DFT results

formula & system & functional & remark & energy relative to 0.75 perovskite CaTiO3 + 0.25 perovskite LaAlO3 [meV per formula unit] \\
\hline
perovskite CaTiO3 with 2 La for Ca and 2 Al for Ti in 8 formula units & one quasi-random cell, stress-free & r²SCAN+rVV10 & not checked against measurements; the perovskite cell's tilts and polarity may come from its cation order & 55.7 \\